Calculated properties

formula; space group; system; measured; functional; remark; highest optical phonon frequency at Γ [cm⁻¹]
Mn6ZnSnN2; P4/mmm; -; -; MACE-MPA-0 (machine-learned potential); without LO-TO splitting; 491
orthorhombic Al1 In3 N2 Sb2; #25; -; -; PET-OMAD-S (machine-learned potential); without LO-TO splitting; 722
tetragonal Sr2PdH4 (strontium palladium hydride); #139; -; -; SevenNet-l3i5+D3(BJ) (machine-learned potential); without LO-TO splitting; 1724
tetragonal Ba4CdO5 (barium cadmium oxide); #87; -; -; MACE-MPA-0 (machine-learned potential); without LO-TO splitting; 317
orthorhombic intermetallic Co6Ag2FeNi; #38; -; -; PET-OMat-S (machine-learned potential); without LO-TO splitting; 264
NbRu4Al3; P4/mmm; -; -; HSE; without LO-TO splitting; 378
ReFeRhGe; F-43m; -; -; MACE-MPA-0 (machine-learned potential); without LO-TO splitting; 172
rhombohedral RbMg4P3 (rubidium magnesium phosphide); #166; -; -; MACE-MPA-0 (machine-learned potential); without LO-TO splitting; 383
rhombohedral MgSnCl6 (magnesium tin chloride); #148; -; -; PBEsol+D3; without LO-TO splitting; 304
Li2Ga2S3Te; C2; -; -; MACE-MPA-0 (machine-learned potential); without LO-TO splitting; 340
Ba2Pt6Si; C2/m; -; -; PET-OMat-S (machine-learned potential); without LO-TO splitting; 313
tetragonal intermetallic CrNb4; #87; -; -; MACE-MPA-0 (machine-learned potential); without LO-TO splitting; 220
MgBeZn2S4; I-42m; -; -; GGA-PBEsol; without LO-TO splitting; 527
monoclinic ZrTi5Sn2O (zirconium titanium tin oxide); #8; -; -; SevenNet-0 (machine-learned potential); without LO-TO splitting; 368
trigonal intermetallic Nb2Co4Al3; #164; -; -; GGA-PBEsol; without LO-TO splitting; 344
monoclinic Ga1 In3 S1 Se3; #8; -; -; MACE-MPA-0+D3(BJ) (machine-learned potential); without LO-TO splitting; 278
hexagonal intermetallic UCuGa; #194; -; -; r²SCAN; "doubtful; without LO-TO splitting"; 187
trigonal Al9Tl3N2 (aluminum thallium nitride); #164; -; -; SevenNet-l3i5 (machine-learned potential); without LO-TO splitting; 764
tetragonal intermetallic La2PdAl; #123; -; -; r²SCAN; "doubtful: it relaxed to a cell whose proportions differ from the given one's by over 8%; without LO-TO splitting"; 235
orthorhombic Fe4Co3PdB4 (iron cobalt palladium boride); #38; -; -; PET-OMat-S (machine-learned potential); without LO-TO splitting; 529
rhombohedral Al1 P1 Se1 Zn1; #160; -; -; optPBE-vdW; without LO-TO splitting; 418
Fe3Cu4; R3; -; -; EAM (force field); without LO-TO splitting; 253
tetragonal Ag1 Br2 Cl1 Cs1; #139; -; -; MACE-MPA-0 (machine-learned potential); without LO-TO splitting; 276
tetragonal W3CrO12 (tungsten chromium oxide); #107; -; -; SevenNet-l3i5 (machine-learned potential); without LO-TO splitting; 1060
rock salt thallium chloride; #225; +2% biaxial strain in the (110) plane, other dimensions held; unstrained TlCl (Pm-3m): zone-centre TO phonon = 63 cm⁻¹ (infrared reflectivity oscillator fit); HSE; without LO-TO splitting; 53
monoclinic intermetallic Ta2NbRe4; #12; -; -; MACE-MPA-0 (machine-learned potential); without LO-TO splitting; 215
trigonal C1 O2 Ti6; #162; -; -; GGA-PBEsol; without LO-TO splitting; 648
cubic Ge1 S4 Sc2; #227; -; -; GGA-PBEsol; without LO-TO splitting; 332
SrNi2Ga2; Fddd; -; -; GGA-PBEsol; without LO-TO splitting; 280
PbGe2Se2Te; P3m1; -; -; MACE-MPA-0 (machine-learned potential); without LO-TO splitting; 180
rhombohedral Sc2InGaO6 (scandium indium gallium oxide); #146; -; -; GGA-PBEsol; without LO-TO splitting; 634
In4GaAlSb6; Cm; -; -; PET-MAD-S 1.6 (machine-learned potential); without LO-TO splitting; 296